PdV2Si2 (No. 71), on the lattice of Ti2PdSi2
functional: r2SCAN
calculated energy band gap: 0.00 eV

GaAgSTe (No. 9)
functional: DD-r²SCANH
calculated energy band gap: 1.73 eV

ZnHgCdMg2Te5 (No. 8)
functional: r2SCAN
calculated energy band gap: 1.45 eV

Ge5C (No. 156)
functional: HSE06
calculated energy band gap: 0.00 eV

W2InScO8 (No. 164)
functional: HSE12s
calculated energy band gap: 4.79 eV

AlPtTa (No. 216), -3.6% uniaxial strain along [110], other dimensions held
functional: HSE06
calculated energy band gap: 0.79 eV

BaSn2O3 (Imma)
functional: DSH
calculated energy band gap: 1.68 eV

SnSrNa2Br6 (No. 146)
functional: TPSSh
calculated energy band gap: 4.22 eV

ScPtIn (P-62m)
functional: BEEF-vdW
calculated energy band gap: 0.00 eV

Ni2ZrGe2 (I4/mmm)
functional: HSE06
calculated energy band gap: 0.00 eV

SnIn2Te3S2 (No. 1)
functional: HSE06
calculated energy band gap: 1.28 eV

BaGe2Br6 (No. 12)
functional: evGW0@r²SCAN
calculated energy band gap: 3.83 eV

Na3Br2Cl (No. 63)
functional: LDA
calculated energy band gap: 3.97 eV

Al3RhCo2 (No. 65), on the lattice of Ru2RhAl3
functional: HSE06
calculated energy band gap: 0.00 eV

Mg2SeTe (No. 166), at 4 GPa
functional: HSE06
calculated energy band gap: 1.17 eV

H3SBr (No. 160), -3% uniaxial strain along [1-100]
functional: HSE06+D3
calculated energy band gap: 5.66 eV